Within r²SCAN+rVV10 shifted to the HSE06 gap, Rb4TeS [P4/mmm] is found to have a calculated excess of the optical onset over the energy gap of 0.35 eV, an optical absorption edge at 10 μm⁻¹ (direct transitions only) of 3.63 eV, a direct absorption coefficient at 589 nm of 0.00 per μm and a η$_{max}$ of an ideal 0.5 μm thick solar cell (direct transitions only) of 4.3 %.
Ac$_2$MnSnO$_6$ [C2/m] was studied in r²SCAN+U shifted to the HSE06 gap, where its n(589 nm) for E ⊥ bc equals 2.08, its index of refraction at 589 nm along a principal axis tilted 3° from b equals 2.08 and its refractive index at 589 nm at 3° to the c axis equals 2.12.
SrVSi$_2$O$_6$ [C2/c] was studied in r²SCAN+U, where its 3d orbital population per V atom (occupied states) equals 3.5, its normalized first moment of the occupied V 3d projected density of states about the VBM equals -0.86 eV, its 3p orbital population per Si atom (occupied states) equals 0.9, its normalized first moment of the occupied Si 3p projected density of states about the VBM equals -7.47 eV, its 2p orbital population per O atom (occupied states) equals 5.2 and its normalized first moment of the occupied O 2p projected density of states about the VBM equals -5.72 eV.
Within r²SCAN, Y$_3$Ag$_2$Al [P4/mmm] is found to have an elastic stiffness constant C$_{11}$ of 102 GPa, an elastic stiffness constant C$_{12}$ of 51.2 GPa, an elastic stiffness constant C$_{13}$ of 55.8 GPa, an elastic stiffness constant C$_{33}$ of 103 GPa, an elastic stiffness constant C$_{44}$ of 41.4 GPa and an elastic stiffness constant C$_{66}$ of 45.0 GPa.
Within r²SCAN, Ti$_3$TaNb$_4$ [Immm] is found to have a volume magnetization μ$_{0M}$ of 0.22 T and a spin polarisation at the Fermi level of 12 %.
Within HSE06, Am$_2$BrF$_4$ [R$\bar{3}$m] is found to have a calculated spin-resolved band gap (one channel) of 6.54 eV.
Within r²SCAN, ordered Hf$_{0.5}$Ti$_{0.5}$NiSn [Pm] is found to have a Bader volume averaged over Hf sites of 14.8 Å^3, a Bader volume averaged over Ti sites of 11.5 Å^3, a Bader volume averaged over Ni sites of 17.2 Å^3 and a Bader volume averaged over Sn sites of 23.6 Å^3.
Within r²SCAN, Ru$_2$Rh [Cmcm] is found to have a bulk modulus B$_0$ of 319 GPa.